Computed values

r2SCAN predicts that a-ZrO₂ with a largely disordered BaW overlayer, with 4.5 O/nm² at the interface (remark: a learned potential made the glass; this method failed its lab check) has an EWF of 3.292 eV. a dielectric-dependent hybrid + SOC gives the β-Al₁.₂₅In₀.₅Ga₀.₂₅O₃/β-(Al₀.₁₂₅Ga₀.₈₇₅)₂O₃ interface on a (−201) β-Ga₂O₃ substrate an electron barrier from β-Al1.25In0.5Ga0.25O3 into β-(Al0.125Ga0.875)2O3 of -0.459 eV, a theoretical band gap E_g of β-Al₁.₂₅In₀.₅Ga₀.₂₅O₃ of 5.586 eV and a theoretical band gap E_g of β-(Al0.125Ga0.875)2O3 of 5.247 eV.